First-principles data

orthorhombic CsPbBr3 (Pnma), (010) surface, 9.3 Å film by GGA-PBE → electron affinity χ 2.72 eV
ordered LiMg0.75Cd0.25 (R-3m, #166) by GGA-PBE → N(E) within ~0.4 eV of EF 0.367 states/eV per atom